Calculated properties

Task: estimate the DFT (r2SCAN) result for Rh6Ir4Pt (C2/m, monoclinic).
Answer: formation energy 0.0 eV/atom